DFT results

YBi3O2S4 in Cm; PBEsol; mean electronic relative permittivity: 11.99; long-wavelength refractive index (mean over directions): 3.463
ScC2 in P6/mmm; AM05; volume: 8.2 Å³/atom